With r2SCAN, we obtain for one H substituting for O in amorphous In-Ga-Sn oxide (In:Ga:Sn = 4:1:1) (q = 0, d(H–In) = 2.01, 2.09, 2.37 Å, shortest d(H–O) = 2.60 Å) (remark: a learned potential made the glass) a Bader charge of H of -0.47 e.